Calculated properties

Within HSE06 (partly with r2SCAN force constants) + T-matrix and Boltzmann transport, interstitial Cu in zinc-blende GaAs (F-43m) (charge +1, no free-carrier scattering) (remark: the same calculation in r2SCAN missed its lab check on dopants that give free carriers; the defect's scattering is probably a little low; rough, as it relaxed to another structure than r2SCAN's; that move may be an artifact of one k-point) is found to have a κ$_{L}$ at room temperature with 1 × 10¹⁷ defects/cm³ of 46.0 W/(m K), a phonon heat conductivity for 1 × 10¹⁸ defects per cubic centimetre at room temperature of 44.7 W/(m K), a lattice thermal conductivity at room temperature for a defect concentration of 1 × 10¹⁹ cm⁻³ of 38.4 W/(m K), a k$_{ph}$ (300 K, defect conc. 1e20 cm⁻³) of 23.5 W/(m K) and a κ$_{ph}$ (T = 300 K, n$_{def}$ = 1 × 10²¹ cm⁻³) of 10.0 W/(m K).
P replacing O in bixbyite In$_{2}$O$_{3}$ (Ia$\bar{3}$, no. 206) (q = +1, P relaxed off-site, no electron–phonon scattering, defect density 1e20 cm⁻³) was studied in r2SCAN + T-matrix and Boltzmann transport (remark: this method missed its lab check on dopants that give free carriers), where its lattice thermal conductivity κ$_{L}$ at room temperature in the mass-only approximation for defect scattering equals 13.4 W/(m K).
Within PBEsol (partly with r2SCAN force constants) + T-matrix and Boltzmann transport, In replacing C in 4H-SiC (4H polytype, C(h) site, q = -1, no phonon-carrier scattering, directionally averaged) (remark: the same calculation in r2SCAN missed its lab check on dopants that give free carriers; the defect's scattering is probably a little low; rough, as it's largely extrapolated to long waves; from a small supercell, whose images affect the defect strongly) is found to have a κ$_{ph}$ (T = 300 K, n$_{def}$ = 1 × 10²¹ cm⁻³) of 40.9 W/(m K).
Hf replacing In in zinc-blende InAs (N$_{defect}$ = 1e20 cm^-3, charge state +1, free-carrier scattering omitted) was studied in r2SCAN + T-matrix and Boltzmann transport (remark: this method missed its lab check on dopants that give free carriers; the host's gap nearly or wholly closes in this functional), where its lattice thermal conductivity κ$_{L}$ at room temperature in the mass-only approximation for defect scattering equals 19.3 W/(m K).
Cd replacing Al in alpha-Al$_{2}$O$_{3}$ (charge state -1, free-carrier scattering neglected, defect concentration 1 × 10²⁰ cm⁻³, directionally averaged) was studied in r2SCAN + T-matrix and Boltzmann transport (remark: this method missed its lab check on dopants that give free carriers; the defect's scattering is probably a little low; may not be converged in the phonon mesh), where its κ$_{L}$ (300 K, defect IFC perturbation only) equals 33.5 W/(m K).
Within HSE06 (partly with r2SCAN force constants) + T-matrix and Boltzmann transport, an As interstitial in 2H-AlN (charge state -1, free-carrier scattering neglected, defect concentration 1 × 10²⁰ cm⁻³, directionally averaged) (remark: the same calculation in r2SCAN missed its lab check on dopants that give free carriers; the defect's scattering is probably a little low; rough, as a distortion around the defect is nearly unstable) is found to have a lattice thermal conductivity κ$_{L}$ at room temperature with the defect modeled as a massless force-constant perturbation of 85.4 W/(m K).
Within PBEsol (partly with r2SCAN force constants) + T-matrix and Boltzmann transport, B replacing Zr in monoclinic ZrO$_{2}$ (charge state -1, off-site B (interstitial–vacancy-like), free-carrier scattering neglected, defect concentration 1×10²⁰ cm⁻³, directionally averaged) (remark: the same calculation in r2SCAN missed its lab check on dopants that give free carriers; the defect's scattering is probably a little low; the host's anharmonic force constants fit less well than usual) is found to have a κ$_{L}$ (300 K, defect IFC perturbation only) of 8.02 W/(m K).
Ag on Ga's site in wurtzite GaN (P63mc) (charge -2, no free-carrier scattering, averaged over directions) was studied in HSE06 (partly with r2SCAN force constants) + T-matrix and Boltzmann transport (remark: the same calculation in r2SCAN missed its lab check on dopants that give free carriers; the defect's scattering is probably a little low), where its κ$_{L}$ at room temperature with 1 × 10¹⁷ defects/cm³ equals 237 W/(m K), its phonon heat conductivity for 1 × 10¹⁸ defects per cubic centimetre at room temperature equals 228 W/(m K), its lattice thermal conductivity at room temperature for a defect concentration of 1 × 10¹⁹ cm⁻³ equals 187 W/(m K), its k$_{ph}$ (300 K, defect conc. 1e20 cm⁻³) equals 96.0 W/(m K) and its κ$_{ph}$ (T = 300 K, n$_{def}$ = 1 × 10²¹ cm⁻³) equals 35.1 W/(m K).
Within HSE06 (partly with r2SCAN force constants) + T-matrix and Boltzmann transport, a Zn interstitial in zinc-blende Ge$_{0.5}$Si$_{0.5}$ (F$\bar{4}$3m, no. 216) (ordered approximant, 1×10²⁶ neutral defects/m³) (remark: the same calculation in r2SCAN missed its lab check; from a small supercell, whose images affect the defect strongly; the real, disordered material conducts heat much less well) is found to have a lattice thermal conductivity at room temperature with a boundary scattering length of 20 nm of 7.92 W/(m K), a lattice thermal conductivity at room temperature with a boundary scattering length of 100 nm of 15.9 W/(m K) and a lattice thermal conductivity at room temperature with a boundary scattering length of 1000 nm of 28.2 W/(m K).
Within HSE06 (partly with r2SCAN force constants) + T-matrix and Boltzmann transport, a substitutional Cr dopant in Si-I (defect conc. 1E20/cm³, zero charge, 2 unpaired e⁻) (remark: the same calculation in r2SCAN missed its lab check; leaves out scattering by the defect's spin or reorientation; from a small supercell, whose images affect the defect strongly) is found to have a lattice thermal conductivity κ$_{L}$ at room temperature in the mass-only approximation for defect scattering of 138 W/(m K) and a κ$_{L}$ (300 K, defect IFC perturbation only) of 90.8 W/(m K).
Hf replacing Ga in β-Ga$_{2}$O$_{3}$ (C2/m, no. 12) (octahedrally coordinated Ga site, q = +1, defect density 1e20 cm⁻³, without phonon-carrier scattering, orientation-averaged) was studied in r2SCAN + T-matrix and Boltzmann transport (remark: this method missed its lab check on dopants that give free carriers), where its lattice thermal conductivity κ$_{L}$ at room temperature in the mass-only approximation for defect scattering equals 16.0 W/(m K).
Within HSE06 (partly with r2SCAN force constants) + T-matrix and Boltzmann transport, Fe on Ga's site in ZnInGaO4 (R3m) (ordered model, neutral, 5 unpaired electrons, 1e20 defects/cm³, averaged over directions) (remark: the same calculation in r2SCAN missed its lab check; leaves out scattering by the defect's spin or reorientation; the real, disordered material conducts heat much less well) is found to have a lattice thermal conductivity at room temperature with a boundary scattering length of 20 nm of 5.86 W/(m K), a lattice thermal conductivity at room temperature with a boundary scattering length of 100 nm of 10.7 W/(m K) and a lattice thermal conductivity at room temperature with a boundary scattering length of 1000 nm of 18.1 W/(m K).
Within HSE06 (partly with r2SCAN force constants) + T-matrix and Boltzmann transport, interstitial Si in cubic BAs (F-43m) (charge +2, no free-carrier scattering, 1e20 defects/cm³) (remark: the same calculation in r2SCAN missed its lab check on dopants that give free carriers; from a small supercell, whose images affect the defect strongly) is found to have a lattice thermal conductivity κ$_{L}$ at room temperature with the defect modeled as a massless force-constant perturbation of 151 W/(m K).
C replacing Zn in wurtzite ZnO (q = +2, C relaxed off-site, no electron–phonon scattering, defect density 1e20 cm⁻³) was studied in HSE06 (partly with r2SCAN force constants) + T-matrix and Boltzmann transport (remark: the same calculation in r2SCAN missed its lab check on dopants that give free carriers; the defect's scattering is probably a little low; rough, as an atom is too loosely held to be harmonic), where its 300 K lattice thermal conductivity k$_{⊥c}$ equals 15.6 W/(m K) and its phonon thermal conductivity parallel to the c-axis at room temperature equals 19.1 W/(m K).
Within HSE06 (partly with r2SCAN force constants) + T-matrix and Boltzmann transport, C replacing O in periclase (MgO) (N$_{defect}$ = 1e20 cm^-3, charge state -2, free-carrier scattering omitted) (remark: the same calculation in r2SCAN missed its lab check on dopants that give free carriers; the defect's scattering is probably a little low) is found to have a lattice thermal conductivity at room temperature with a boundary scattering length of 20 nm of 16.8 W/(m K), a lattice thermal conductivity at room temperature with a boundary scattering length of 100 nm of 27.1 W/(m K) and a lattice thermal conductivity at room temperature with a boundary scattering length of 1000 nm of 37.5 W/(m K).
Within r2SCAN + T-matrix and Boltzmann transport, Al replacing Ge in argutite (GeO$_{2}$) (charge state -1, free-carrier scattering neglected, defect concentration 1 × 10²⁰ cm⁻³, directionally averaged) (remark: this method missed its lab check on dopants that give free carriers; the defect's scattering is probably a little low) is found to have a lattice thermal conductivity at room temperature with a boundary scattering length of 20 nm of 14.4 W/(m K), a lattice thermal conductivity at room temperature with a boundary scattering length of 100 nm of 26.2 W/(m K) and a lattice thermal conductivity at room temperature with a boundary scattering length of 1000 nm of 40.4 W/(m K).